We ran PBEsol+U on the (11-20) surface of delafossite PdCoO2 (R-3m) (8.6 Å film) and found that its DOS within ~0.2 eV of E_F is 0.256 states/eV per atom.
We ran PW91 on the Ga_Si defect (site 1 of 2) in ordered Ta0.5Nb0.5SiC2 (P3m1, no. 156) (1 in 8) and found that its DOS within ~0.4 eV of E_F is 0.351 states/eV per atom.
We ran r²SCAN on the Te_Hf^× defect in hafnium ditelluride (P-3m1, no. 164) (27-atom cell, Hf-rich) (remark: doubtful: it includes the strain energy of another functional's geometry) and found that its ΔE_f is 5.39 eV.
When the In_Al^× defect (site 1 of 2) in ordered In0.4Ga0.2Al0.4N (R3m, no. 160) (30-atom cell, from the pure elements) is calculated with r²SCAN+D3(BJ) (remark: doubtful: it includes the strain energy of another functional's geometry), the ΔE_f is 2.71 eV.
When a neutral B-on-N antisite in BN (Cmc21) (under -3% of biaxial strain in the (10-10) plane, 32-atom cell, N-rich) is calculated with PBE (remark: doubtful: it includes the strain energy of another functional's geometry), the ΔE_f is 10.15 eV.
When trirutile-type magnesium tantalate(001) (18.4 Å film) is calculated with SCAN (remark: doubtful: it includes the strain energy of another functional's geometry), the specific surface energy is 2.30 J/m2.
We ran MS2 on AgLi (R-3m) and found that its DOS within ~0.4 eV of E_F is 0.285 states/eV per atom.
When a neutral N vacancy (site 2 of 8) in Si5GeN8 (Pm) (28-atom cell) is calculated with HSE06@PBE, the theoretical width of the largest electronic gap close to E_F is 2.098 eV, the theoretical occupied-unoccupied gap is 1.568 eV, the net μ_spin per cell is 1 μB and the max. atomic spin moment m_s is 0.214 μB.
We ran MACE-MPA-0 (machine-learned potential) on BiO6Pb2S6Sb3 (P1, no. 1) (remark: doubtful: it relaxed to a cell whose proportions differ from the given one's by over 8%) and found that its bulk modulus is 32 GPa.
We ran PBE on CrMo7N8 (Cm, no. 8) and found that its DOS within ~0.4 eV of E_F is 0.441 states/eV per atom.
We ran AM05 on Cu2NiSn (Cmcm, no. 63) and found that its DOS within ~0.2 eV of E_F is 0.450 states/eV per atom.
We ran AM05 on ordered PtGe0.5Si0.5(100) (Pmn21, no. 31) (9.1 Å film) (remark: doubtful: it includes the strain energy of another functional's geometry) and found that its specific surface energy is 1.42 J/m2.
When a neutral O interstitial in GeSi3O8 (Cmmm) (24-atom cell) is calculated with PBE, the largest displacement of a host atom is 0.694 Å.
When a sheet of PdTaNbSe6 (Cm) (2 layers) is calculated with PBE+D3(BJ), the energy of cleavage is 0.56 J/m2.
We ran PET-OMat-S (machine-learned potential) on Bi2NiPd (P-3m1, no. 164) and found that its G_Hill is 31.42 GPa, its aggregate Young's modulus Y (VRH) is 84.20 GPa, its elastic modulus C11 is 122.0 GPa, its elastic modulus C12 is 70.55 GPa, its elastic modulus C13 is 66.90 GPa and its elastic modulus C33 is 136.2 GPa.
We ran PBE0@PBE on a nanosheet of GaIn5Se2Te4 and found that its theoretical band gap is 2.95 eV.
When lithium nickel oxide(100) (C2/m, no. 12) (4.7 Å film) is calculated with LDA, the ionization potential (IP) is 6.94 eV.
We ran PBE+D3(BJ) on a nanosheet of 4H-tin disulfide (5 layers) (remark: doubtful) and found that its electron affinity χ is 5.35 eV. Experimentally, SnS2 (P-3m1) has an electron affinity of 4.24 eV.
We ran PBE on the (11-20) surface of Al2NP (R3m) (10.3 Å film) and found that its theoretical band gap is 0.79 eV.
We ran PBEsol on the (100) surface of HfCoNiSi2 (I-4m2) (3.7 Å film) and found that its work function Φ is 4.43 eV.
When ordered Cd0.5Zn0.5Te(010) (Cm, no. 8) (8.8 Å film) is calculated with HSE06@PBE, the theoretical smallest direct gap is 2.293 eV.
We ran MACE-MPA-0+D3(BJ) (machine-learned potential) on ordered InSe0.5S0.5 (P63mc, no. 186) and found that its bulk modulus is 35 GPa.
When Sb2MnFeO6 (R3) is calculated with PET-OMat-S (machine-learned potential) (remark: not the ground state), the V/N is 13.6 Å³/atom.
When the (110) surface of RuIr (P4/mmm) (7.6 Å film) is calculated with PBEsol, the mean nearest-neighbor separation is 2.577 Å, the film thickness measured between the outermost atomic centers is 5.544 Å and the smallest interatomic separation is 2.568 Å.